r²SCAN gives an In atom (bonded to 5 O and 1 H; to 6 O without the defect; 1.89 Å from the defect) at interstitial H (charge -1; as H on metal; nearest metals Zn at 1.7 Å, In at 1.9 Å, Zn at 2.9 Å, In at 2.9 Å and In at 3.4 Å) in amorphous InGaZnO4 with a low mass density of 5.53 g cm⁻³ (remark: not checked against measurements; a learned potential made the glass; usually not the lowest form at this charge; without the cell's charged background, about 0.2 eV higher per unit of positive charge; with the core hole its sign may differ) an initial-state In 1s binding energy relative to the average for indium in the defect-free film of 0.17 eV and an In 1s binding energy shift without final-state effects, relative to the same atom in the absence of the defect of 0.04 eV.